Calculated properties

Mg3LaAl8 (P3m1), Ge substituting for Al (site 1 of 4), 4.17% Ge
functional: HSE06
density of states within about 0.4 eV of the Fermi level: 0.345 states/eV per atom

niobium molybdenum sulfide NbMo3S8, neutral missing Mo atom (V_Mo) (site 2 of 3) in a sheet, 36-atom cell, from the pure elements
functional: r²SCAN+rVV10
formation energy: 7.35 eV

Fe3N2 (Pnma)
functional: PBEsol
bulk modulus: 256 GPa

titanium niobium silicide TiNbSi (P31m), W atom occupying a Ti lattice site (W_Ti), 1 in 9
functional: PBEsol
density of states within about 0.4 eV of the Fermi level: 0.792 states/eV per atom

K2TlBr3 (Immm), (100) surface, 9.3 Å film
functional: HSE06
theoretical band gap: 4.36 eV

CdSnSeTe (R3m), sheet, 1 layer
functional: rev-vdW-DF2
formation energy: -0.13 eV/atom

beta-MoGe2, Cd atom occupying a Ge lattice site (Cd_Ge), 10% Cd
functional: HSE06
density of states within about 0.4 eV of the Fermi level: 0.338 states/eV per atom

CoNi2Cu intermetallic (P4/mmm), neutral Ni on the Co site (Ni_Co), 32-atom cell, from the pure elements
functional: MACE-MPA-0 (machine-learned potential)
formation energy: 0.06 eV

Ga3Al3PSb5 (Pmm2), Te atom occupying a Sb lattice site (Te_Sb) (site 4 of 5), 1 in 10
functional: r2SCAN
remark: doubtful
substitution energy: 0.40 eV

RuPdGa2 (P4/mmm), (110) surface, 8.6 Å film
functional: HSE06
remark: doubtful
work function: 4.79 eV

Nb5Pd2 intermetallic (I4/mmm)
functional: PET-OMat-S (machine-learned potential)
volume: 17.5 Å³/atom

titanium niobium silicide TiNb2Si2 (P4/mbm), Al atom occupying a Si lattice site (Al_Si), 1 in 12
functional: optB88-vdW
remark: doubtful: it includes the strain energy of another functional's geometry
substitution energy: 0.72 eV

SrNi3Al2 intermetallic (P6/mmm), Zn atom occupying an Al lattice site (Zn_Al), 1 in 12
functional: r2SCAN
density of states within about 0.4 eV of the Fermi level: 0.423 states/eV per atom

Ti2Ru3Ga intermetallic (P-3m1)
functional: PBEsol
formation energy: -0.68 eV/atom

Ga2Al3BN6 (R3), Fe substituting for Ga (site 2 of 2), 1 in 8
functional: TASK
net spin moment of the cell: 5.001 μB
largest spin moment on one atom: 3.996 μB

HfZrRuCo intermetallic (F-43m), (110) slab, 9.0 Å film
functional: r2SCAN
surface energy: 2.13 J/m2

SrMgPtGa2 (C2)
functional: HSE06
density of states within about 0.4 eV of the Fermi level: 0.419 states/eV per atom

yttrium scandium sulfide YSc5S6 (C2/m), neutral interstitial N (N_i), 36-atom cell, from the pure elements
functional: r²SCAN+rVV10
formation energy: -0.04 eV

Ti8PbSi3N4 (R-3m)
functional: BEEF-vdW
density of states within about 0.4 eV of the Fermi level: 0.732 states/eV per atom

Po2SO3 (Pn-3m)
functional: r2SCAN
remark: doubtful: the cell and its end members may not have kept one structure
energy of mixing from PoO2 and PoS2 in the Fm-3m structure: 396.0 meV/atom

zirconium zinc silicide Zr2ZnSi (Amm2), (010) slab, 9.5 Å film
functional: HSE06
remark: doubtful: it includes the strain energy of another functional's geometry
surface energy: 2.23 J/m2

Li4Sr3Ge2N6 (C2/m), neutral N vacancy (4-fold site), 45-atom cell, from the pure elements
functional: r2SCAN
formation energy: 3.17 eV

Mo5S3Se7 (Cm)
functional: PBE0
theoretical widest gap near the Fermi level: 2.105 eV
theoretical gap between filled and empty levels: 2.105 eV

gallium aluminum arsenide GaAl2As3 (Pmn21), (100) slab, 4.0 Å film
functional: LDA
ionization energy: 5.60 eV